Computed values

[LC-ωPBE-D3(BJ)/SMD//B3LYP-D4] Si–N bond rupture upon NH3 attack on the silicon nitride model compound Si(NH2)2(OH)-NHSiH3 in aqueous media, 3 further explicit waters, etchant at 1 mol/L, associative path (remark: this method missed its lab check): Gibbs free energy of the fourth transition state (Si-N bond cleavage) relative to the separated reactants at 25 °C = 79.6 kJ/mol, Gibbs free energy change from the separated reactants to the product complex at 25 °C = 12.2 kJ/mol
[DFT (r2SCAN)] SrMg intermetallic in No. 221, r2SCAN structure: resistivity–mean free path product, constant-λ approximation = 14.3 ×10⁻¹⁶ Ω m²
[RPBE//rev-vdW-DF2] reaction Ru(chd)(CO)3* + O* → Ru(CO)3* + cyclo[CH(O)CH2CH2CHCHCH]* on Ru(0001), chd: 1,3-cyclohexadiene (remark: this method puts whole depositions too far uphill): Δ_rE for separately adsorbed species = 0.38 eV
[HSE06 on r²SCAN+rVV10 geometries] tetragonal (P42/nmc) ZrO2 with Ge on 6.25% of the cation sites, clamped to the polar phase's (111) plane at -3% biaxial strain, in its own lowest orientation, one quasi-random Zr30Ge2O64 cell (remark: the same calculation in r2SCAN+rVV10 missed its lab check; the tetragonal cell is distorted, and is tetragonal only on average): energy relative to the antipolar Pbca film = -70.8 meV per formula unit
[DD-r²SCAN] indium gallium zinc oxide (InGaZnO4) in No. 10, (V_O + Al_Ga) complex, with its cations ordered, on the O site with 1 Ga + 3 In neighbours at a mean 2.15 Å, net spin 0 μB at charge +2 and 1 μB at charge +1 (remark: one charge is never the lowest (negative U); the pair isn't bound at some charges; such barriers missed their lab check, and real ones can be far lower): classical hole trapping barrier from configuration-coordinate potential energy curves, defect charge +1 before capture = 1.39 eV
[hybrid DFT (HSE06)] interstitial O near the a-Al2O3/a-InGaZnO4 interface, 3.9 Å into the amorphous InGaZnO4 from interface 1, bonded to 1 Ga + 2 O at charge +2, bonded to 1 Ga + 2 In at charge -2 (remark: one site in one model; its depth differs with its charge; this method missed its lab check): ε(+1/0) − E_VBM, a-InGaZnO4 = 1.26 eV, E_c − E(+1/0), amorphous InGaZnO4 = 1.36 eV, ε(+1/0) − E_VBM, a-Al2O3 = 0.84 eV, E_c − E(+1/0), amorphous Al2O3 = 4.60 eV
[DFT (r2SCAN)] Er-doped polar orthorhombic ZrO2 (Pca2₁) with Er on 6.25% of cation sites and charge-compensating vacancies on 1.56% of O sites, (001) film at 0% biaxial strain, one quasi-random Zr30Er2O63 cell, single domain, axis 1 the long one and 3 along the polarization as counted from fluorite (remark: not checked against measurements): out-of-plane d33,f of a substrate-clamped film = -3.44 pm/V
[ωB97M-V//ωB97X-D3(BJ)] gas-phase dissociation RuCpH(CO)⁻ → RuCp(CO) + H⁻ (remark: not checked against measurements): 0 K dissociation energy = 3.62 eV